According to r2SCAN, BaSeO3 [No. 9] has a density of 5.21 g/cm³, an energy above competing phases of 75 meV/atom and a cohesive energy of 4.61 eV/atom. According to r2SCAN, Y2Sc4Si6O21 [No. 5] has a density of 3.63 g/cm³, an energy above competing phases of 3 meV/atom and a cohesive energy of 6.85 eV/atom. According to r2SCAN, Co3GeSi5 [No. 129] has a density of 5.61 g/cm³, an energy above competing phases of 48 meV/atom, a cohesive energy of 4.91 eV/atom and a states at Fermi level of 0.38 per eV per atom. At the r2SCAN level, LaNi2B2C [I4/mmm] shows a density of 6.90 g/cm³, an energy above competing phases of 3 meV/atom, a cohesive energy of 6.01 eV/atom and a states at Fermi level of 0.36 per eV per atom. According to r2SCAN, TiTa3C2 [No. 6] has a density of 12.51 g/cm³, an energy above competing phases of 64 meV/atom, a cohesive energy of 7.91 eV/atom and a states at Fermi level of 0.61 per eV per atom. According to r²SCAN+rVV10, HgBe3F6 [No. 8] has a density of 3.79 g/cm³ and a cohesive energy of 4.87 eV/atom. At the r2SCAN level, Mg2Zr2(TeO6)(BO3)2 [No. 146] shows a density of 4.70 g/cm³ and a cohesive energy of 6.06 eV/atom. At the rev-vdW-DF2 level, GaSiSe3 [No. 148] shows a density of 4.80 g/cm³ and an energy above competing phases of 36 meV/atom.